First-principles data

L12 YAl3 (Pm-3m) was studied in r2SCAN, where its incompressibility equals 82 GPa. ZrTi3S8 (R-3m) (at 1.5 GPa) was studied in r2SCAN, where its dilatation ΔV/V equals -2.747 %. tetragonal Cr4Ru (I4/m) ((001) plane strained biaxially by +1%) was studied in r2SCAN, where its lattice parameter a equals 6.502 Å, its unit cell dimension c equals 2.833 Å, its ρ equals 8.569 g/cc, its mean NN distance equals 2.476 Å, its shortest Cr nearest-neighbour distance equals 2.454 Å and its maximum first-shell bond length around chromium equals 3.022 Å. Within PBEsol, monoclinic lithium orthotantalate (C2/m) ((001) plane strained biaxially by -3%) (remark: without LO-TO splitting) is found to have a top zone-centre optical mode of 746 cm^-1.